formula; symmetry; system; functional; remark; formation energy [eV]
Al4FeSc2Si2; No. 139; neutral Al vacancy (V_{Al}), supercell size: 36 atoms, reference: pure elements; MACE-MPA-0 (machine-learned potential); -; 2.2
PdK2Se2; No. 71; neutral Se antisite on the Pd site (Se_{Pd}), supercell size: 35 atoms, reference: pure elements; PBEsol; doubtful: it relaxed to a cell whose proportions differ from the given one's by over 8%; 0.5
rubidium potassium palladium fluoride Rb2KPdF6; I4/m; neutral antisite potassium on the rubidium sublattice, 30-atom cell, from the pure elements; SevenNet-l3i5 (machine-learned potential); -; 0.0
Cu2GeSe3; P31m; neutral Ge vacancy, 36-atom cell, from the pure elements; r2SCAN; -; -0.2
CaBa5; No. 38; neutral Ba antisite on the Ca site (Ba_{Ca}), 36-atom simulation cell, Ca-rich chemical potentials; optB88-vdW; doubtful: it includes the strain energy of another functional's geometry; -0.1
Sn3Y4; No. 220; neutral Y vacancy (V_{Y}), 28-atom simulation cell, Y-rich chemical potentials; HSE06; doubtful: it includes the strain energy of another functional's geometry; 3.4
ordered Mg0.5Zn0.5MoN2; No. 164; neutral N vacancy (V_{N}) (next to 3 Mg and 3 Mo), supercell size: 32 atoms, reference: pure elements; PET-OMat-S+D3(BJ) (machine-learned potential); -; 3.9
Cd2SnGeAs4; I-4; neutral Cd vacancy (site 2 of 2), 32-atom cell, from the pure elements; PBEsol; doubtful; 1.9
ordered Y3Sc0.5Al0.5N4; No. 10; neutral Y vacancy (V_{Y}) (site 1 of 4), supercell size: 32 atoms, reference: pure elements; r²SCAN+D3(BJ)-ATM; -; 9.5
YLaAsSb; No. 160; neutral As antisite on the Sb site (As_{Sb}), supercell size: 28 atoms, reference: pure elements; MACE-MPA-0 (machine-learned potential); -; -0.6
Y4SbBi3; P2/c; neutral Sb vacancy, 32-atom cell, from the pure elements; LDA; doubtful: it includes the strain energy of another functional's geometry; 3.8
Pd3S8; No. 148; neutral native Pd interstitial (Pd_{i}), 33-atom simulation cell, S-rich chemical potentials; BEEF-vdW; doubtful: it includes the strain energy of another functional's geometry; 0.2
BiZn2Y5; No. 140; neutral Zn vacancy (V_{Zn}), supercell size: 32 atoms, reference: pure elements; PBEsol; -; 1.7
MgZn5Se2Te4; P3m1; neutral Zn vacancy (site 2 of 5), 36-atom cell, from the pure elements; MACE-MPA-0+D3(BJ) (machine-learned potential); -; 2.1
Ag3Rh2Mg4; No. 164; neutral Ag antisite on the Rh site (Ag_{Rh}), supercell size: 36 atoms, reference: pure elements; optB88-vdW; doubtful: it includes the strain energy of another functional's geometry; 0.7
Ca4RhAg3; R-3m; neutral Ca vacancy (next to 5 Ag, 6 Ca and 3 Rh), 32-atom cell, from the pure elements; HSE06; doubtful: it includes the strain energy of another functional's geometry; 1.1